hexagonal lanthanum(III) oxide, Al_La-Y_La associate, charge -1, spin 1/2, about Cs symmetry, nucleus: La with 7 O at 2.41 to 2.94 Å, 3.64 Å from the atom with the most spin, mean of 2 alike / PBEsol on HSE06 geometries (remark: the isotropic part lacks core polarization) / ¹³⁹La isotropic hyperfine coupling constant: 20.7 MHz / ¹³⁹La dipolar hyperfine term A_dip (A∥ = A_iso + 2A_dip): 8.06 MHz